Compound; Case; Functional; Remark; Δ‡G at 25 °C (greatest increase from the reactants or any preceding local minimum) [kJ/mol]; log10 k (Eyring, per bond, k in s⁻¹, 25 °C, 1 M etchant)
the aqueous cleavage of the Si-O bond of SiH(CH3)2-OSiH3 (a cluster model of a silylated oxide or low-k film) by HF2⁻; 3 further explicit waters, etchant at 1 mol/L, associative path; r2SCAN-D4/SMD//B3LYP-D4; this method missed its lab check; 81.3; -1.4